AgIn intermetallic in P3m1, no. 156 (+1.6% uniaxial strain along [0001]) was studied in SCAN, where its mean atomic volume equals 20.8 A^3/atom.